| Compound | Space group | Case | Method | Remark | Result |
|---|---|---|---|---|---|
| NaHSn₂O₅ | Cm | using the NaHZr₂O₅ cell parameters | GGA-PBE | doubtful: the gap is so narrow that the bands may be inverted | harmonic mean of the directional hole effective masses 0.628 m_e |
| SnS₂ | I4/m | under uniaxial strain of -1.5% in the [001] direction | GGA-PBEsol | - | harmonic mean of the directional hole effective masses 0.661 m_e; strain energy per atom 1.557 meV/atom; uniaxial normal stress (compression negative) -1.245 GPa |
| MnI₂ | - | freestanding sheet, uniaxial strain ε_xx = +2%, x ∥ shortest lattice vector | GGA-PBEsol | doubtful | harmonic mean of the directional hole effective masses 0.605 m_e |
| ZrSiO₄ | F4̄3m | - | GGA-PBE | doubtful | harmonic mean of the directional hole effective masses 2.107 m_e |
| InScAl2Sb4 | Pmm2 | - | GGA-PBEsol | - | harmonic mean of the directional hole effective masses 0.312 m_e |
| PbGeSi₂O₈ | P3m1 | - | r²SCAN | doubtful | harmonic mean of the directional hole effective masses 2.788 m_e |
| SnSi₅ | P2₁/m | - | r2SCAN+rVV10 | - | harmonic mean of the directional hole effective masses 0.241 m_e |
| WMoTe4 | - | sheet, +6% uniaxial strain along a shortest lattice vector, other dimensions held | GGA-PBE | - | harmonic mean of the directional hole effective masses 0.498 m_e; 2D uniaxial stress σ (positive in tension) 4.014 N/m |
| LiNaTa₂O₆ | P4/mmm | - | LAK | doubtful | harmonic mean of the directional hole effective masses 1.683 m_e |
| LaBiLu₂O₆ | P3̄m1 | - | vdW-DF2 | - | harmonic mean of the directional hole effective masses 1.657 m_e |
| CdHgSTe | P2 | (100) biaxial strain, ε = -1.5% | GGA-PBE | - | harmonic mean of the directional hole effective masses 0.487 m_e; strain energy per atom 2.749 meV/atom; half-trace of the in-plane stress tensor (compression negative) -0.980 GPa |
| Ge₂N₂O | Cmc2₁ | - | MS2 | - | harmonic mean of the directional hole effective masses 1.406 m_e |